{"compound": "hydrogenated amorphous silicon carbide (SiC:H) with 42% H (modelled as Si40C44H60)", "system": "reaction Si-CH3 + CH3OH → Si-OCH3 + CH4 of one molecule with one Si-CH3 bond, at one 1.89 Å bond picked for a low product, with the attacked Si bonded to 4 C, and the leaving C to 3 H and 1 Si at angles of 104°, 109° and 122° to the bond", "method": "transition-state theory on r2SCAN+rVV10", "remark": "not checked against measurements; the glass is a bond-switching model; no tunnelling or back reaction", "log10 of the frequency factor in s⁻¹ at 900 °C, zero-point term included": 12.3}
{"compound": "glassy As₂Se₃", "system": "reaction As-Se + HF → As-F + H-Se of one molecule with one As-Se bond, one site chosen for a low-lying TS, d(As–Se) = 2.41 Å, ∠As–Se–As = 89°, 3 Se on the attacked As, 2 As on the leaving Se", "method": "transition-state theory on r2SCAN+rVV10", "remark": "not checked against measurements; a learned potential made the glass; no tunnelling or back reaction", "log10 of the frequency factor in s⁻¹ at 25 °C, zero-point term included": 14.3, "log10 of the rate constant in s⁻¹ from the pre-reaction complex at 400 °C": 5.7, "log10 of the number of reactions per bond per second at 400 °C when equilibrated with the gas at 1 bar": 2.2, "log10 of the frequency factor in s⁻¹ at 400 °C, zero-point term included": 13.2, "log10 of the rate constant in s⁻¹ from the pre-reaction complex at 900 °C": 8.5, "log10 of the number of reactions per bond per second at 900 °C when equilibrated with the gas at 1 bar": 3.9}